α-PbF2 (Pnma) by r2SCAN shifted to the HSE06 gap → n (E ∥ a, λ = 589 nm) 1.90, refractive index along the b axis at 589 nm 1.90, refractive index n_c at 589 nm 1.89 [expt.: refractive index = 1.847 (9-coordinated Pb, at 589 nm, mean over crystal directions if anisotropic)]
NaCoRhF6 (P312) by r2SCAN+U shifted to the HSE06 gap → refractive index at 589 nm (E ⊥ c) 1.61, refractive index n_c at 589 nm 1.54
LaBi3S6 (P21/m) by r2SCAN shifted to the HSE06 gap with spin–orbit coupling → principal refractive index at 589 nm (axis inclined 9° to c) 3.84, RI at 589 nm (almost normal to the bc plane) 4.02, refractive index along the b axis at 589 nm 4.07
K3PuV2O8 (P-3m1, no. 164) by r2SCAN shifted to the HSE06 gap → refractive index at 589 nm (E ⊥ c) 2.26, refractive index n_c at 589 nm 2.08
KLaSi(CN2)4 (P21212, no. 18) by r2SCAN shifted to the HSE06 gap → n (E ∥ a, λ = 589 nm) 1.72, refractive index along the b axis at 589 nm 2.04, refractive index n_c at 589 nm 1.62
BaCuScTeSe2 (Cmcm, no. 63) by r2SCAN+rVV10 shifted to the HSE06 gap → n (E ∥ a, λ = 589 nm) 3.23, refractive index along the b axis at 589 nm 3.08, refractive index n_c at 589 nm 3.69
GdCrBr6 (C2, no. 5) by r2SCAN+U+rVV10 shifted to the HSE06 gap → refractive index at 589 nm approximately along c* 2.05, principal refractive index at 589 nm (4° from a) 2.10, refractive index along the b axis at 589 nm 2.10
C19H13NO (P-1, no. 2) by r2SCAN+rVV10 shifted to the HSE06 gap → principal refractive index at 589 nm (axis inclined 47° to c) 1.69, index of refraction at 37° to the b-axis for a wavelength of 589 nm 2.15, principal refractive index at 589 nm (47° from a) 2.20
Rb2CrAgH6 (P-3m1, no. 164) by r2SCAN shifted to the HSE06 gap → refractive index at 589 nm (E ⊥ c) 1.79, refractive index n_c at 589 nm 2.12
Na2UMo2O10 (P212121) by r2SCAN shifted to the HSE06 gap → n (E ∥ a, λ = 589 nm) 1.90, refractive index along the b axis at 589 nm 1.88, refractive index n_c at 589 nm 1.90
RbTlGeOSe2 (C2/m) by r2SCAN+rVV10 shifted to the HSE06 gap → refractive index at 589 nm normal to the ab plane 2.35, refractive index along the b axis at 589 nm 2.36, n (E ∥ a, λ = 589 nm) 2.62
Fe13O15 (P-1, no. 2) by r2SCAN+U shifted to the HSE06 gap → principal refractive index at 589 nm (axis inclined 33° to c) 2.41, principal refractive index at 589 nm (51° from a) 2.94, principal refractive index at 589 nm (39° from a) 3.39
Cs2NaTiOF5 (I4mm, no. 107) by r2SCAN shifted to the HSE06 gap → refractive index at 589 nm (E ⊥ c) 1.57, refractive index n_c at 589 nm 1.69
Ag8TiSe6 (Pmn21, no. 31) by r2SCAN shifted to the HSE06 gap → n (E ∥ a, λ = 589 nm) 3.99, refractive index along the b axis at 589 nm 4.09, refractive index n_c at 589 nm 4.24
KGeH2 (P1, no. 1) by r2SCAN shifted to the HSE06 gap → principal refractive index at 589 nm (13° from a) 2.08, index of refraction at 35° to the b-axis for a wavelength of 589 nm 2.13, principal refractive index at 589 nm (axis inclined 48° to c) 2.67
Rb2MgSn (Cmcm, no. 63) by r2SCAN shifted to the HSE06 gap → n (E ∥ a, λ = 589 nm) 2.17, refractive index along the b axis at 589 nm 3.58, refractive index n_c at 589 nm 3.86
ThMgAsN (R-3m, no. 166) by r2SCAN shifted to the HSE06 gap → refractive index at 589 nm (E ⊥ c) 3.01, refractive index n_c at 589 nm 3.31
TlAsClF3 (P-1) by r2SCAN shifted to the HSE06 gap → principal refractive index at 589 nm (54° from a) 1.77, index of refraction at 41° to the b-axis for a wavelength of 589 nm 1.86, principal refractive index at 589 nm (axis inclined 31° to c) 1.88
Cs3Nd2BiSe6 (C2/m) by r2SCAN+rVV10 shifted to the HSE06 gap → refractive index at 589 nm normal to the ab plane 2.53, refractive index along the b axis at 589 nm 2.73, n (E ∥ a, λ = 589 nm) 2.73
Ba2Ti3Ta4O18 (P21/c, no. 14) by r2SCAN shifted to the HSE06 gap → refractive index at 589 nm normal to the bc plane 2.16, refractive index n_c at 589 nm 2.19, refractive index along the b axis at 589 nm 2.22
Rb5PSe4Cl2 (Amm2, no. 38) by r2SCAN+rVV10 shifted to the HSE06 gap → n (E ∥ a, λ = 589 nm) 1.88, refractive index along the b axis at 589 nm 1.89, refractive index n_c at 589 nm 1.88
Na2ZnSiTe4 (I-42m, no. 121) by r2SCAN+rVV10 shifted to the HSE06 gap → refractive index at 589 nm (E ⊥ c) 3.04, refractive index n_c at 589 nm 3.48
Cs2TlMo3F12 (C2/m, no. 12) by r2SCAN+U shifted to the HSE06 gap → principal refractive index at 589 nm (axis inclined 50° to c) 1.62, refractive index along the b axis at 589 nm 1.62, principal refractive index at 589 nm (13° from a) 1.66
BiCrTeO6 (P-31c, no. 163) by r2SCAN+U shifted to the HSE06 gap → refractive index at 589 nm (E ⊥ c) 2.23, refractive index n_c at 589 nm 2.18